Q: What does DFT-r2SCAN give for MgBeSi2As4 [I-4]?
A: The calculated Eg^dir is 1.48 eV.

Task: estimate the DFT-HSE06 result for Ba2Ca(PO4)2 [#12].
Answer: calculated Eg^dir 5.65 eV